At the unimolecular rate theory on ωB97M-V//PBE0-D3(BJ) level, gaseous cyclo[C(CH3)CH2CH2CH2CH] (at 10 Pa with 100 Pa N2 as the bath gas) (remark: this method missed its lab check on main-group rates; faster routes may be missing) shows a lg(k/s⁻¹) at 100 °C, total for one-step unimolecular decomposition of -22.3, a lg(k/s⁻¹) at 200 °C, total for one-step unimolecular decomposition of -14.8, a lg(k/s⁻¹) at 300 °C, total for one-step unimolecular decomposition of -10.0, a lg(k/s⁻¹) at 400 °C, total for one-step unimolecular decomposition of -6.6 and a decomposition temperature at a total one-step unimolecular rate of 0.01 s⁻¹ of 605 °C. According to r2SCAN-D4/SMD//B3LYP-D4, the aqueous cleavage of the Si-O bond of Si(OH)3-OAl(OH)3⁻ (a cluster model of a silicate of Al) by H3PO4 (explicit solvation by 3 further H2O, 1 mol dm⁻³ etchant, by an associative mechanism) (remark: this method missed its lab check; the metal has fewer neighbors than in many solids, so may react far more easily than its film; the metal may hold too few waters; forms with a further bridge, which can be much lower, were left out) has an activation free energy at 25 °C (largest rise from the reactants or any earlier minimum) of 78.6 kJ/mol and a log10 of the Eyring rate constant per bond (s⁻¹) at 25 °C and 1 M etchant of -1.0. According to rev-vdW-DF2, the band of the symmetric Si-Cl stretch of Cl bonded to Si (mixed with the motion of the slab's own bonds; skeletal bend at Si bonded to three Cl and O; one mode per cell) at the reacting site after the step O-H* + SiCl4 → O-SiCl3* + HCl on OH-terminated amorphous SiO2 (4.1 OH nm⁻²) (1.5 nm² surface cell) (remark: one small patch, and a learned potential made the glass; the product may have lower forms) has an average length of the stretching bonds of 2.044 Å. According to RPBE ΔSCF on r2SCAN+rVV10 geometries, a Si atom (bonded to 2 Cl, and to 2 Ru of the surface) of intact adsorbed SiCl2 on clean RuAl(110) (adsorbed at a surface density of 1.00 × 10¹⁴ per cm²) (remark: its lab check passed, but had no case like this; at best metastable, as a reacted form is lower) has a Si 2p3/2 binding energy (referenced to the Fermi level, calibrated to one measured line) of 100.07 eV. According to r²SCAN, titanium at a Σ = 27 (115)[1-10] symmetrical tilt boundary in an fcc copper bicrystal (1 solute atom per 1.00 nm²) (remark: not checked against measurements) has a solute segregation energy at the fracture surface, lowest-energy site of both surfaces, relative to a substitutional site in bulk Cu (negative means attraction to the surface) of -0.16 eV. At the r2SCAN ΔSCF on r2SCAN+rVV10 geometries level, an N atom (in C6H18HfN3; bonded to 2 C and Hf, and to Rh of the surface; one of 2 alike) of the adsorbed product of the step Hf(NMe2)4 → Hf(NMe2)3* + NMe2* on clean Rh(111) (adsorbed at a surface density of 1.01 × 10¹⁴ per cm²) (remark: not checked against measurements; the product may have lower forms) shows a binding-energy shift ΔE_B of the N 1s level from that of N bound to 2 C and Hf in gaseous Hf[N(CH3)2]4 after addition of the adsorbate-free surface's work function φ of 0.66 eV, an initial-state contribution to ΔE_B(N 1s), referred to the vacuum level by adding the adsorbate-free slab's work function, relative to the N site with one Hf and 2 C neighbors in Hf[N(CH3)2]4(g) of 3.04 eV and a final-state (screening) part of the N 1s shift (relative to N bonded to 2 C and Hf in gaseous Hf(NMe2)4, after adding the adsorbate-free surface's work function) of -2.38 eV. At the r2SCAN+rVV10 level, the reaction Si-N + H2 → Si-H + H-N of one molecule with one Si-N bond in amorphous SiCN:H with a hydrogen content of 39 at.% (simulation cell Si36N22C28H54) (at one 1.73 Å bond picked as typical, with the attacked Si bonded to 2 N and 2 C, and the leaving N to 1 H and 2 Si at angles of 121° and 123° to the bond, in the product) (remark: the glass is a bond-switching model) shows a separation between the Si under attack and the departing N of 3.58 Å, a Si–H attack distance (target atom to the attacking atom of the molecule) of 1.47 Å, a d(H_attacking–H_transferred) of 1.81 Å and a d(N_leaving–H_transferred) of 1.01 Å. According to RPBE//rev-vdW-DF2, loss of a C atom from CCN* to the Si-terminated NbSi2(10-12) surface, leaving CN* + C* (remark: not checked against measurements; the surface itself rearranges) has a reaction energy relative to isolated adsorbed species, without coadsorbate interactions of 0.60 eV. At the PBEsol ΔSCF on r2SCAN+rVV10 geometries level, a C atom (bonded to 3 H and Al, and to Al of the surface; one of 2 alike) of intact adsorbed AlMe2(OiPr) on bare α-Al2O3(0001) (coverage 0.73 per nm²) (remark: its lab check passed, but had no case like this; at best metastable, as a reacted form is lower) shows a BE(C 1s) relative to E_vac of the surface prior to adsorption (single-line experimental calibration) of 289.59 eV. At the r²SCAN level, an interstitial O at the Σ5 symmetric tilt grain boundary (310)[001] in Al3Sc with the L12 (Cu3Au) structure (1 solute atom per 1.06 nm²) (remark: not checked against measurements) shows an interstitial segregation energy from bulk Al3Sc at the lowest-energy segregation site (negative if exothermic) of -0.92 eV. According to RPBE, interstitial H at the Σ3 (111)[1-10] symmetric tilt grain boundary in CsCl-type NiAl (1.76 solute atoms per nm²) (remark: not checked against measurements) has a ΔE_seg, most stable site, referenced to the like site in bulk NiAl (negative for binding) of -0.60 eV. At the ωB97M-V//ωB97X-D3(BJ) level, gaseous AcOMe (name: methyl acetate) (remark: not checked against measurements; the ion is at best metastable) shows an AEA to a weakly bound anionic complex of fragments of -0.37 eV and an E(neutral) − E(anion) at the optimised anion geometry (weakly bound fragments) of 3.82 eV.